Calculated properties

corundum (Al2O3), C_O–Ga_Al complex, charge +1, spin 1/2, about C1 symmetry, nucleus: O with 4 Al at 1.83 to 1.99 Å, 2.74 Å from the atom with the most spin; HSE06 (remark: this charge is never the stable one); isotropic hyperfine interaction with the oxygen-17 nucleus -9.16 MHz; ¹⁷O dipolar hyperfine coupling T (A∥ = a_iso + 2T) -3.95 MHz; ¹⁷O C_Q 2.50 MHz; η_EFG 0.22; local spin population from Voronoi analysis 0.023 electrons; local s-channel spin population (PAW-sphere projection) 0.001 electrons
diffusion of Al along the Σ11 (332)[1-10] symmetric tilt GB in fcc Cu; PBEsol (remark: the same calculation in r2SCAN missed its lab check; may depend on the cell's width); E_m(Al_i) along [11-3], interstitial or interstitialcy 1.32 eV
MoSi2 in I4/mmm, Mg_i defect; r²SCAN (remark: not checked against measurements; may not be converged with the cell's size; it pushes an atom of Si off its site); solution energy of Mg relative to bulk Mg 5.85 eV
In4 cluster on Pt(111), putative global minimum, unreacted with the surface; PBEsol (remark: the same calculation in r2SCAN+rVV10 missed its lab check); binding energy per atom relative to isolated adatoms (positive = bound) -0.10 eV; E_(N−1) + E_1 − E_N (adsorbed clusters and isolated adatom) -0.18 eV; energy released per atom on forming the adsorbed cluster from free gas-phase atoms (positive if exothermic) 3.95 eV; fragmentation energy into adsorbed clusters of 2 and 2 atoms -0.20 eV
α-GaN, As_N–P_N complex, q = +1, point group C1; r²SCAN; ⟨d(P–Ga)⟩ over 4 Ga neighbors of the defect P 2.227 Å; total spin moment m_spin 1 μB
amorphous indium gallium zinc oxide with an atomic ratio of In:Ga:Zn = 4:1:1, In atom (bonded to 6 O; 3.50 Å from the defect) at an O vacancy with one H 3.2 Å away (charge -1; as H on metal; the missing O was bonded to 2 In, 1 Ga and 1 Zn; the metals nearest to the vacant site are Ga at 1.5 Å, In at 1.9 Å, In at 2.1 Å, Ga at 3.7 Å and In at 3.8 Å); HSE06 on r2SCAN geometries (remark: such values missed their lab check, which had only other elements; a learned potential made the glass; it may ionize in a larger cell; metals trap two of the electrons, and in HSE06 such forms are almost never as stable as charge +1; includes a lasting rearrangement of the glass); ¹¹⁵In C_Q -174 MHz
gas-phase dissociative ionization e⁻ + ReO(NMe2) → ReO + NMe2⁺ (rearranged) + 2 e⁻; ωB97M-V//ωB97X-D3(BJ) (remark: not checked against measurements; a ground state's spin is unsure; lacks the spin-orbit correction); E_th (thermochemical, 0 K) 9.63 eV
Rh in Fm-3m, ledge along [1-12] on the (110)-oriented surface, no reconstruction, monolayer-high; RPBE on rescaled PBEsol geometries (remark: the same calculation in r2SCAN+rVV10 missed its lab check; not converged with the slab's thickness or the k-mesh); formation energy per unit step length extrapolated to the non-interacting step limit from terrace widths between 4.4 and 13.1 Å 47.9 meV/Å
amorphous indium gallium zinc oxide with an atomic ratio of In:Ga:Zn = 1:2:1, O atom (bonded to 2 In and 1 Ga; 3.37 Å from the defect) at an O vacancy with one H 3.9 Å away (charge -1; as H on metal; the missing O was bonded to 2 Ga and 1 Zn; the metals nearest to the vacant site are Ga at 1.3 Å, Ga at 2.1 Å, In at 2.1 Å, Ga at 3.3 Å and Ga at 3.4 Å); r²SCAN (remark: such values missed their lab check; a learned potential made the glass; metals trap two of the electrons, and in HSE06 such forms are almost never as stable as charge +1); C_Q(¹⁷O) 5.02 MHz; quadrupolar asymmetry 0.30
non-polar orthorhombic HfO2 (space group Pbcn) co-doped with 3.12 cat.% Ca and 3.12 cat.% W, zero pressure, one Hf30CaWO64 SQS; r2SCAN+rVV10 (remark: not checked against measurements); computed band gap (counting any defect levels) 3.42 eV
cubic Dy2O3, Cr_Dy defect, substitutional site 8a, coordination number 6 with O ligands, mean bond length at the site 2.28 Å; G₀W₀@r2SCAN + r2SCAN relaxation energies (remark: less sure for a partly filled d or f shell; the carriers may be the host's own; a charge may not be stable; the host's gap may be too narrow; not converged with the cell's size; not checked against measurements); trap level E_t − E_v (2+/3+) 0.60 eV
bilayer of GaSe-type GaInSe2 (Se-Ga-In-Se from the bottom) on ZrSe2 in AbC AccA stacking, atomic planes listed from the bottom, A/B/C for anions, layers strained to share one in-plane unit cell; rev-vdW-DF2 with spin-orbit coupling (remark: not checked against measurements); computed band gap 0.45 eV
beta-Ga2O3 in C2/m, Ti on Ga's site next to a vacancy of O, on the Ga site with 6 O neighbours at a mean 2.00 Å and the O site with 3 Ga neighbours at a mean 1.87 Å, net spin 0 μB at charge +1 and 1 μB at charge 0; DD-r2SCAN (remark: the pair isn't bound at some charges; such values missed their lab check); relaxation energy in charge state +1, from the equilibrium geometry of charge state 0 1.13 eV; HR factor, q = +1, starting at the q = 0 geometry 24; effective phonon frequency ħΩ for charge state +1 in the +1/0 configuration coordinate diagram 41 meV; relaxation energy in charge state 0, from the equilibrium geometry of charge state +1 1.24 eV; HR factor, q = 0, starting at the q = +1 geometry 27; effective phonon frequency ħΩ for charge state 0 in the +1/0 configuration coordinate diagram 41 meV
monoclinic HfO2 in P21/c, Lu on Hf's site next to Y on Hf's site, charge -1, spin 1/2, about C1 symmetry, nucleus: O with 2 Hf at 1.99 to 2.11 Å and 1 Y at 2.17 Å, 2.92 Å from the atom with the most spin; HSE06 (remark: this charge is never the stable one); isotropic hyperfine interaction with the oxygen-17 nucleus -5.47 MHz; ¹⁷O dipolar hyperfine coupling T (A∥ = a_iso + 2T) -4.55 MHz; ¹⁷O C_Q -1.10 MHz; η_EFG 0.49; local spin population from Voronoi analysis 0.025 electrons; local s-channel spin population (PAW-sphere projection) 0.001 electrons
third transition state in the aqueous cleavage of the Ge-Ge bond of Ge(GeH3)(OH)2-GeH3 (a cluster model of germanium) by OH⁻, no further explicit waters, etchant at 1 mol/L, associative path; at this point: H transfer; B3LYP-D4/C-PCM; Ge(central)–Ge(leaving) bond length 4.097 Å; magnitude of the unstable-mode frequency 1319 cm^-1
TiSi2 in Cmcm, Sn on Ti's site; RPBE on r2SCAN geometries (remark: not checked against measurements); defect formation energy of dissolved Sn, chemical potentials fixed by bulk Sn and bulk Ti 5.75 eV
amorphous In-Zn-O with In:Zn = 1:2, O atom (bonded to 4 Zn; 3.95 Å from the defect) at interstitial H (charge -1; as a hydroxyl; nearest metals Zn at 2.5 Å, Zn at 2.5 Å, In at 2.7 Å, In at 2.9 Å and Zn at 3.0 Å); r²SCAN (remark: not checked against measurements; a learned potential made the glass; it may ionize in a larger cell; metals trap two of the electrons, and in HSE06 such forms are almost never as stable as charge +1; includes a lasting rearrangement of the glass; without the cell's charged background, about 0.2 eV higher per unit of positive charge; with the core hole its sign may differ); O 1s XPS binding energy shift (initial-state approximation) referenced to the mean of all O sites in the defect-free film 0.53 eV; initial-state chemical shift of the O 1s XPS binding energy from the same atom's defect-free value 0.32 eV
amorphous In-Ga-Zn oxide (In:Ga:Zn = 10:1:1), O atom (bonded to 4 In; 2.28 Å from the defect) at an O vacancy (charge +2; the missing O was bonded to 4 In; nearest metals In at 2.2 Å, In at 2.4 Å, In at 2.7 Å, In at 2.8 Å and In at 3.5 Å); r²SCAN (remark: not checked against measurements; a learned potential made the glass; without the cell's charged background, about 0.2 eV higher per unit of positive charge; with the core hole its sign may differ); O 1s XPS binding energy shift (initial-state approximation) referenced to the mean of all O sites in the defect-free film -0.03 eV; initial-state chemical shift of the O 1s XPS binding energy from the same atom's defect-free value 0.52 eV
decomposition of SiHCl3* to SiHCl2* + Cl* on the Ni/Si termination of NiSi(111) in the presence of preadsorbed nickel (7.8 atoms/nm²), 1.16 nm² of surface per periodic cell; r2SCAN+rVV10//rev-vdW-DF2 (remark: the same calculation in rev-vdW-DF2 missed its lab check on clean surfaces' barriers; only an estimate, as no saddle converged); transition-state level on the energy profile, with the gas-phase reactant as zero -1.76 eV
layered hexagonal (held flat) AlN with Ca on 8.33% of the cation sites and Ti on 8.33% of the cation sites, clamped to the wurtzite phase's (0001) plane at +2% biaxial strain, one quasi-random Al40Ca4Ti4N48 cell; r2SCAN+rVV10; effective coordination of N atoms 3.8; mean bond distance of N to its bonded neighbours 1.902 Å
TiN in Fm-3m, Ti-terminated (111) surface, no reconstruction; r2SCAN+rVV10 on rescaled PBEsol geometries (remark: not checked against measurements); surface energy γ (chemical potentials midway between the pure elements' limits) 4.32 J m⁻²
interstitial O atom near the interface of a SiO2 layer on Si(110), 4.8 Å from interface 1 in a-SiO2, bonded to 2 Si for q = 0 and to 2 Si for q = -2; HSE06 (remark: one site in one model; the defect moves or rebonds away from this site; not converged with the cell's size; its depth differs with its charge; this method missed its lab check); thermodynamic charge-state transition energy (0/-2) from the top of the silicon valence band 0.08 eV; energy from the 0/-2 defect level up to the conduction band minimum of silicon 1.05 eV; 0/-2 trap level above the valence band edge of amorphous SiO2 3.67 eV; conduction band minimum of amorphous SiO2 minus the (0/-2) charge transition level 3.80 eV
WC in P-6m2, WC-type, (0001)[1-100] shear under a constant hydrostatic pressure of 8 GPa, other stress components relaxed, stress and strain relative to the hydrostatic state; PBEsol (remark: not checked against measurements); ideal shear strength (first maximum of the true stress) 39.6 GPa; engineering shear strain at peak shear stress 15.8 %
ferroelectric o-phase (Pca21) HfO2 (001) layer between two grounded O-terminated IrO2 (100) contacts, 8 cation planes thick, rutile IrO2 strained to fit the film, abrupt single-domain model, polarization counted from cubic fluorite, polarized from bottom to top, with one O moved from the film's outermost layer into the electrode at the top interface, one per 79 Å², neutral cell, planes counted from the interface that the polarization points away from; r2SCAN+rVV10 (remark: not checked against measurements; the electrode is strained by up to 5.1%; the film became distorted at an interface); polar cation–anion off-centring along the film normal in cation layer 2 0.12 Å; polar cation–anion off-centring along the film normal in cation layer 3 0.20 Å; polar cation–anion off-centring along the film normal in cation layer 4 0.20 Å; polar cation–anion off-centring along the film normal in cation layer 5 0.20 Å; polar cation–anion off-centring along the film normal in cation layer 6 0.20 Å; polar cation–anion off-centring along the film normal in cation layer 7 0.18 Å